NH3 adsorbed on Ru(10-15) precovered with 0.6 cymene per nm², 1.69 nm² cell, cymene: p-cymene | rev-vdW-DF2 (remark: this method missed its lab check on clean surfaces; the search may have missed a lower arrangement of the layer; the clean surface's cell may differ in width) | coverage-induced change in adsorption energy from the clean surface (positive if weaker): 0.14 eV
AlN (aluminum nitride), Sc_Al–O_N pair, charge 0, spin 1/2, about C1 symmetry, nucleus: Al with 4 N at 1.87 to 1.90 Å, 5.31 Å from the atom with the most spin | DD-PBE0 on HSE06 geometries (remark: the isotropic part lacks core polarization) | isotropic component of the aluminum-27 hyperfine interaction: 28.1 MHz | ²⁷Al dipolar hyperfine coupling b (A∥ = a_iso + 2b): 1.62 MHz
Si(100)-(2×1), with one F on each dimer atom, one impact of a neutral 5 eV F atom, incident along the normal, on a line that passes 1.31 Å from Si 2.5 Å below the top and 0.63 Å from Si 3.9 Å below the top, slab at 0 K | r2SCAN molecular dynamics (remark: one trajectory, not a mean) | maximum depth d_max of F below the topmost host atom (negative above it): 3.86 Å | closest approach d_min of the incident particle to any F atom: 2.13 Å | closest approach d_min of the incident particle to any Si atom: 1.48 Å | max. recoil energy (target Si atoms): 1.83 eV | max. recoil energy (target F atoms): 0.15 eV
α-cristobalite SiO2(101) surface with 4.9 single silanol groups per nm², band of the antisymmetric C-H stretch of CH3 bonded to O (2 modes per cell) at the reacting site after the step O-H* + Hf(MeCp)2Me(OMe) → O-Hf(MeCp)Me(OMe)* + MeCpH, cell area 1.6 nm² | rev-vdW-DF2 (remark: such values missed their lab check in r2SCAN+rVV10; the product may have lower forms) | harmonic vibrational frequency (intensity-weighted average): 2986 1/cm
a-GaZnO (Ga:Zn = 1:5), O atom (bonded to 1 Ga and 3 Zn; 3.08 Å from the defect) at an O vacancy (charge 0; the missing O was bonded to 4 Zn; nearest metals Zn at 1.5 Å, Zn at 1.8 Å, Zn at 1.9 Å, Zn at 2.5 Å and Zn at 3.3 Å) | r²SCAN (remark: not checked against measurements; a learned potential made the glass; with the core hole its sign may differ) | initial-state O 1s binding energy relative to the average for oxygen in the defect-free film: 0.41 eV | initial-state ΔBE(O 1s) vs. the same atom without the defect: 0.06 eV
cubic indium oxide, point defect Hg_In, charge 0, spin 1/2, on the In site with 6 O at a mean 2.19 Å, about C2 symmetry, nucleus: O with 3 In at 2.17 to 2.22 Å and 1 Hg at 2.25 Å, 2.81 Å from the atom with the most spin, mean of 2 alike | PBEsol on HSE06 geometries | ¹⁷O A_iso: -22.1 MHz | anisotropic ¹⁷O hyperfine coupling constant b (A∥ = a + 2b): -24.4 MHz | quadrupolar coupling constant χ of oxygen-17: -2.06 MHz | site spin magnetisation (Voronoi-cell integration): 0.157 electrons
a-GaZnO (Ga:Zn = 5:1), Ga atom (with a share of the trapped electrons; neighbours O at 1.83, 1.90 and 1.95 Å; nearest metal Ga at 2.43 Å; 3.82 Å from the defect) at interstitial H (charge -1; as a hydroxyl; nearest metals Ga at 2.4 Å, Ga at 2.5 Å, Ga at 2.8 Å, Ga at 3.0 Å and Ga at 3.2 Å) | HSE06 ΔSCF on r2SCAN geometries (remark: not checked against measurements; a learned potential made the glass; metals trap two of the electrons; includes a lasting rearrangement of the glass; without the cell's charged background, about 0.2 eV higher per unit of positive charge) | Ga 2p core-level binding energy shift relative to the Ga average in the defect-free film: -1.06 eV
Zr atom dissolved interstitially in amorphous HfO2, q = +3, ensemble mean over amorphous models, lowest-energy site in each | r²SCAN (remark: a learned potential made the glass; charge or spin leaves the guest in some cells) | electrons lost by Zr according to Bader charge analysis: 2.50 e | N↑ − N↓: 1 Bohr magnetons